Computed values

r2SCAN predicts that hexagonal Au₃Pd₃Mg (space group P6₃/m) has a states at Fermi level with spin-orbit coupling of 0.32 per eV per atom.

r2SCAN gives orthorhombic Fe₆ZrHf₅ (space group Cmmm) a states at Fermi level with spin-orbit coupling of 0.34 per eV per atom and a cohesive energy with spin-orbit coupling of 5.40 eV/atom.